First-principles data

Crystal, Symmetry, System, Functional, Result
Ba7Si21N32, #6, -, r²SCAN, magnetization M 0.00 μ_B/atom
Ni7PdGa16S32, #12, (001) surface plane, r²SCAN+rVV10, E_vac − E_VBM 4.65 eV
KLi4Ti4Ga6, #123, non-spin-polarized, r²SCAN+rVV10, cell volume per atom 19.0 Å3/atom
GeSiS3, #14, H interstitial defect, the study of a defect in DD-RSH-CAM (with r²SCAN+rVV10's lattice and size correction), "defect acceptor ionization energy E_A − E_V from DD-RSH-CAM 1.76 eV; depth of the deepest CTL from the closest band edge (DD-RSH-CAM functional) 1.51 eV; interstitial H donor level below the CBM (DD-RSH-CAM) 1.51 eV; ΔE_form(H_i, q = +1, E_F = E_VBM) from DD-RSH-CAM with a H2(g) reservoir -0.15 eV"
Mo3Ni11C2, Cmmm, -, r²SCAN, magnetization M 0.00 μ_B/atom
Nb2FeNiSi2, #26, -, r²SCAN, highest magnetic moment on any atom 1.90 μB; magnetization 0.00 T; magnitude of the spin polarization at the Fermi level 0.00 %; ferromagnetic stabilization energy relative to the lowest competing magnetic order -99 meV per magnetic atom
Ru3Zn2Si, P-3m1, -, r²SCAN, magnetization M 0.23 μ_B/atom
Li2Al2VO5, #2, -, r²SCAN+U, rigidity modulus 116 GPa; Young's modulus of elasticity 282 GPa
Zn2Ge3Ta2O13, #2, -, r²SCAN, cell volume per atom 10.4 Å3/atom
CuCd2InSe4, #121, -, r²SCAN, ε_∞ (r2SCAN) 9.07
Rh4Pd2Be5, #107, -, r²SCAN, E_form -0.58 eV per atom
Mo15N16, #8, (24-1) surface plane, r²SCAN, γ_surf 2.24 J/m^2
NiPt2PbSb2, #194, (10-10) surface plane, r²SCAN, E_ads(H) from r2SCAN -0.37 eV; E_ads(S) from r2SCAN -0.49 eV; E_ads(H) − E_ads(S) (r2SCAN) 0.12 eV
MgNbOsIr, #216, -, r²SCAN, magnetization M 0.00 μ_B/atom
AgNiAlBr6, #146, compare: mixture, LDA against the same mixture relaxed again, LDA energy relative to the mixture of competing phases 4 meV/atom
Ca9(OH)16Te·H2O, #8, -, r²SCAN+rVV10, cell volume per atom 11.7 Å3/atom
Sr5In, P21/c, -, r²SCAN, density 3.09 g/cm^3; ΔE vs. competing phases 19 meV/atom; cohesive energy of the solid 2.11 eV per atom; DOS at the Fermi level 0.69 per eV per atom
BaAl2HfO6, #5, -, r²SCAN, magnetization M 0.00 μ_B/atom
lutetium tritelluride (LuTe3), #4, -, r²SCAN+rVV10, E_form -0.86 eV per atom
TlAgZn2Se4, I-42m, -, r²SCAN, rigidity modulus 19 GPa; Young's modulus of elasticity 51 GPa
La2CuInSe5, #36, -, r²SCAN+rVV10, computed band gap E_g 0.00 eV
SrY2Al2Ge2Te3, Cm, -, r²SCAN+rVV10, E_form -1.08 eV per atom
silicon(IV) oxide (SiO2), #229, element: O, r²SCAN, average screening contribution to the O 1s shift 3.83 eV
Li4CaMg2Si2N6, #2, (001) surface plane, r²SCAN, γ_surf 1.25 J/m^2